DFT results

| Formula | Space group | Case | Method | Hydrolysis reaction energy ΔE for H2Te generation [eV per H₂O] |
|---|---|---|---|---|
| defect chalcopyrite CdAl2Te4 | - | anion: Te | r2SCAN | -1.34 |
| MgHg3Te4 | P-43m | anion: Te | r²SCAN+rVV10 | -0.59 |